First-principles data

With hybrid DFT (HSE06), we obtain for a substitutional Se impurity at the C site in 4H-SiC (4H polytype, hexagonal (h) C site, neutral) (remark: from a small supercell, whose images affect the defect strongly) an on-site force constant of Se (softest direction) of 16.4 eV/Å², an on-site force constant of Se (intermediate direction) of 22.5 eV/Å² and an on-site force constant of Se (stiffest direction) of 22.5 eV/Å².